| crystal | functional | remark | result |
|---|---|---|---|
| P-3m1 HfTe2(0001) on R-3m NaN3(01-12) | r2SCAN+rVV10 | this method failed a lab check: work of separation | work of separation 0.24 J/m² |
| CaTi<sub>2</sub>O<sub>4</sub> (001) on top of CuInO<sub>2</sub> (01-12) | r2SCAN+rVV10 | - | shortest distance across 2.27 Å; interface dipole -1.50 eV |
| P-6m2 WC(11-20) on P41212 SiO2(101) | r2SCAN+rVV10 with HSE06 band edges | this method failed a lab check: a barrier's change between two metals on one substrate | electron barrier 3.34 eV; hole barrier 4.21 eV |
| Al<sub>0.5</sub>Ga<sub>0.5</sub>P/GaP heterostructure on Al<sub>0.5</sub>Ga<sub>0.5</sub>P(001) | HSE06 + spin-orbit coupling | - | electron barrier from the first layer into the second 0.263 eV; hole barrier from the first layer into the second -0.315 eV; calculated first layer's gap 2.233 eV; calculated second layer's gap 2.182 eV |
| TaTe2 on Ge(111) | r2SCAN with HSE06 band edges | this method failed its lab check | electron barrier 0.68 eV; hole barrier -0.03 eV |
| PtZn in contact with a-HfO<sub>2</sub> | DFT-r2SCAN | a learned potential made the glass; this method failed a lab check: effective work function on HfO₂ | effective work function 4.266 eV |
| LaSi on Si(001), with segregated Ba | DFT-r2SCAN | - | interface energy 0.44 J/m² |
| Nb<sub>3</sub>B<sub>2</sub> (100) on top of HfSiO<sub>4</sub> (100) | r2SCAN+rVV10 | - | shortest distance across 2.20 Å; interface dipole 0.04 eV |